Calculated properties

## FeGa$_{2}$Te$_{4}$ in P-42m, -2.4% [001] uniaxial strain
PET-OMat-S (machine-learned potential) results
remark: not the ground state
V/N: 31 Å³/atom